Simulation summary

1. gas-phase reaction LaCl3(C2H4) → LaCl3 + C2H4: PBE0-D3(BJ) (remark: not checked against measurements) BDE at 298 K 60.3 kJ mol⁻¹, reaction entropy at 298 K and 1 bar 112 J/(mol K)